Calculations on Nb3B2 in P4/mbm (+2.4% biaxial strain in the (001) plane, other dimensions held) with DFT (PBEsol) yield a density of states within about 0.2 eV of the Fermi energy of 0.277 states/eV per atom, a strain energy Es of 25.31 meV per atom and a mean in-plane stress σ∥ (positive = tensile) of 13.73 GPa.
Calculations on CuO in Cmce with r2SCAN meta-GGA yield a density of states within about 0.2 eV of the Fermi energy of 0.599 states/eV per atom.
With r2SCAN+SOC, we obtain for Hf5ZrC2P2 in Amm2 (+3% biaxial strain in the (100) plane, other dimensions held) a density of states within about 0.2 eV of the Fermi energy of 0.373 states/eV per atom.
With DFT (PBEsol), we obtain for W2FeB2 in P4/mbm a density of states within about 0.2 eV of the Fermi energy of 0.501 states/eV per atom, a spin polarization ratio near the Fermi energy of -43.48 %, a largest on-site spin moment of 1.512 μ_B and an orbital magnetic moment of the most magnetic element of 0.106 μ_B.